According to r²SCAN, ordered Hf₀.₂₅Zr₀.₇₅CoPdIn (space group P-43m) (lattice fixed to that of HfZr₃Co₄Ni₄In₄) has a density of states within about 0.4 eV of the Fermi level of 0.330 states/eV per atom, a spin polarisation near the Fermi level of 26.96 % and a largest spin moment on one atom of 1.644 μB.
According to LDA, La1 S1 Sb1 (space group P4/nmm) (remark: doubtful) has a density of states within about 0.4 eV of the Fermi level of 0.135 states/eV per atom.
At the HSE06 level, C2 Hf1 Si1 Ti3 (space group Cmcm) shows a density of states within about 0.4 eV of the Fermi level of 0.336 states/eV per atom.
According to HSE06+D3(BJ), Mo3 Nb1 Se6 Te2 (space group P3m1) (at 2 GPa) has a density of states within about 0.4 eV of the Fermi level of 0.211 states/eV per atom.
According to PBEsol, Ba1 Ni2 Zn3 (space group Cmcm) (+3.38% shear, axes [001] and [010]) has a density of states within about 0.4 eV of the Fermi level of 0.576 states/eV per atom, an energy relative to the unstrained cell of 2.865 meV/atom and a shear stress of 1.585 GPa.
According to LDA (VWN), Ga3 Mn2 Ru1 (space group P4/mmm) has a density of states within about 0.4 eV of the Fermi level of 0.798 states/eV per atom and a largest spin moment on one atom of 2.631 μB.
At the PBEsol level, ordered TaW₄.₅Mo₀.₅ (space group P-3m1) ((11-20)-plane biaxial strain: +0.8%) shows a density of states within about 0.4 eV of the Fermi level of 0.397 states/eV per atom, an energy relative to the unstrained cell of 3.030 meV/atom and a mean in-plane stress, positive in tension of 3.997 GPa.
According to HSE03, Co1 Ni2 Pt1 Si8 (space group R-3m) (at 6 GPa) has a density of states within about 0.4 eV of the Fermi level of 0.147 states/eV per atom.
At the N12 level, TiTaO4 (space group P2/c) shows a density of states within about 0.4 eV of the Fermi level of 0.441 states/eV per atom, a spin polarisation near the Fermi level of 62.73 % and a largest spin moment on one atom of 0.778 μB.
At the optB88-vdW level, As2 Ga2 In5 Sb5 (space group R3m) shows a density of states within about 0.4 eV of the Fermi level of 0.069 states/eV per atom.
According to PBEsol, Co6IrGe4 (space group P3m1) has a density of states within about 0.4 eV of the Fermi level of 1.116 states/eV per atom, a spin polarisation near the Fermi level of -30.90 %, a shear modulus (Hill average) of 39.52 GPa, a Young's modulus (Hill average) of 110.8 GPa, an elastic constant C11 of 277.0 GPa and an elastic constant C12 of 191.1 GPa.
At the r²SCAN level, Si3C2Ge (space group C222) (at 9 GPa) shows a density of states within about 0.4 eV of the Fermi level of 0.083 states/eV per atom.
According to r²SCAN, Co1 Li1 Si1 Zr1 (space group P4₂/mmc) has a density of states within about 0.4 eV of the Fermi level of 0.257 states/eV per atom, a spin polarisation near the Fermi level of -24.12 %, a largest spin moment on one atom of 0.911 μB and an energy relative to the F-43m order of 207.1 meV/atom.
According to r²SCAN, Pd5AuAgIn5 (space group Cm) has a density of states within about 0.4 eV of the Fermi level of 0.366 states/eV per atom.
At the MGGAC level, Co1 Nb15 (space group Cmmm) ([010] axis strained uniaxially by +1.6%) shows a density of states within about 0.4 eV of the Fermi level of 1.130 states/eV per atom.
According to PBEsol, Ir3 O8 Ru1 (space group Immm) (+3% axial strain along [100] at fixed cross-section) has a density of states within about 0.4 eV of the Fermi level of 0.483 states/eV per atom, an energy relative to the unstrained cell of 18.51 meV/atom and a uniaxial stress, positive in tension of 18.47 GPa.